LaBi<sub>2</sub>Sb<sub>2</sub> (Cmcm, No. 63)
functional: r2SCAN+rVV10
resistivity times mean free path along worst axis: 135 ×10⁻¹⁶ Ω m²

ordered Sr<sub>0.75</sub>Ca<sub>0.25</sub>Zn<sub>2</sub> (R3m, No. 160)
functional: DFT-r2SCAN
resistivity times mean free path along worst axis: 13.2 ×10⁻¹⁶ Ω m²

MgZr<sub>3</sub>Co<sub>2</sub> (P4/mmm, No. 123)
functional: DFT-r2SCAN
resistivity times mean free path along worst axis: 75.2 ×10⁻¹⁶ Ω m²

Ca<sub>2</sub>NiRhGe<sub>2</sub> (P-4m2, No. 115)
functional: DFT-r2SCAN
resistivity times mean free path along worst axis: 25.5 ×10⁻¹⁶ Ω m²
spin polarisation of current: 15 %

ordered Sr<sub>0.25</sub>Ca<sub>0.75</sub>Pt<sub>2</sub> (R3m, No. 160)
functional: DFT-r2SCAN
resistivity times mean free path along worst axis: 13.0 ×10⁻¹⁶ Ω m²

Pd<sub>5</sub>CuBi<sub>2</sub> (Pmma, No. 51)
functional: DFT-r2SCAN
resistivity times mean free path along worst axis: 22.4 ×10⁻¹⁶ Ω m²

La<sub>3</sub>Ir<sub>2</sub>Zn<sub>4</sub> (C2/m, No. 12)
functional: DFT-r2SCAN
resistivity times mean free path along worst axis: 21.3 ×10⁻¹⁶ Ω m²

PbTe3 (I4/mmm)
functional: r2SCAN+rVV10
resistivity times mean free path along worst axis: 13.6 ×10⁻¹⁶ Ω m²